Computed values

hexagonal CaLa₃Rh₂Si₆ (space group P6/mmm, #191) was studied in DFT-r2SCAN, where its electric field gradient V_zz at Ca equals 0.43 ×10²¹ V/m², its (V_xx − V_yy)/V_zz at the Ca site equals 0.00, its Ca quadrupolar coupling magnitude equals 0.428 MHz, its highest Ca NQR frequency equals 0.092 MHz, its electric field gradient V_zz at La equals -7.12 ×10²¹ V/m² and its (V_xx − V_yy)/V_zz at the La site equals 0.91.

Within DFT-r2SCAN, tetragonal Ba₂Pd₄In₃Sb (space group P4̄m2, #115) is found to have an electric field gradient V_zz at Ba of 0.74 ×10²¹ V/m², a (V_xx − V_yy)/V_zz at the Ba site of 0.03, a Ba quadrupolar coupling magnitude of 4.23 MHz, a highest Ba NQR frequency of 2.11 MHz, an electric field gradient V_zz at Sb of -14.4 ×10²¹ V/m² and a (V_xx − V_yy)/V_zz at the Sb site of 0.00.

Within r2SCAN+rVV10, monoclinic C₁₂H₂₁NO₂ (space group Cc, #9) is found to have an electric field gradient V_zz at N of -7.92 ×10²¹ V/m², a (V_xx − V_yy)/V_zz at the N site of 0.03, a N quadrupolar coupling magnitude of 3.92 MHz and a highest N NQR frequency of 2.97 MHz.

Within DFT-r2SCAN, cubic GdCu₄In (space group F4̄3m, #216) is found to have an electric field gradient V_zz at Gd of -0.03 ×10²¹ V/m², an electric field gradient V_zz at Cu of -5.31 ×10²¹ V/m², a (V_xx − V_yy)/V_zz at the Cu site of 0.00, a Cu quadrupolar coupling magnitude of 28.3 MHz, a highest Cu NQR frequency of 14.1 MHz and an electric field gradient V_zz at In of -0.11 ×10²¹ V/m².

Within DFT-r2SCAN, Y2MnIr3 (space group R-3m) is found to have an electric field gradient V_zz at Y of 1.54 ×10²¹ V/m², a (V_xx − V_yy)/V_zz at the Y site of 0.00, an electric field gradient V_zz at Mn of -4.92 ×10²¹ V/m², a (V_xx − V_yy)/V_zz at the Mn site of 0.00, a Mn quadrupolar coupling magnitude of 39.2 MHz and a highest Mn NQR frequency of 11.8 MHz.

Within DFT-r2SCAN, cubic BaCu₃S₃ (space group Pm3̄n, #223) is found to have an electric field gradient V_zz at Ba of 0.00 ×10²¹ V/m², an electric field gradient V_zz at Cu of -0.46 ×10²¹ V/m², a (V_xx − V_yy)/V_zz at the Cu site of 0.00, a Cu quadrupolar coupling magnitude of 2.47 MHz, a highest Cu NQR frequency of 1.23 MHz and an electric field gradient V_zz at S of 3.74 ×10²¹ V/m².

triclinic Y₂Co(SO₄)₂(TeO₃)₂ (space group P1̄, #2) was studied in r2SCAN+U, where its electric field gradient V_zz at Te equals -49.1 ×10²¹ V/m², its (V_xx − V_yy)/V_zz at the Te site equals 0.12, its electric field gradient V_zz at S equals 1.80 ×10²¹ V/m², its (V_xx − V_yy)/V_zz at the S site equals 0.66, its S quadrupolar coupling magnitude equals 3.02 MHz and its highest S NQR frequency equals 1.62 MHz.

Within r2SCAN+rVV10, triclinic C₁₈H₂₂N₂O₄ (space group P1̄, #2) is found to have an electric field gradient V_zz at N of -7.40 ×10²¹ V/m², a (V_xx − V_yy)/V_zz at the N site of 0.16, a N quadrupolar coupling magnitude of 3.66 MHz and a highest N NQR frequency of 2.89 MHz.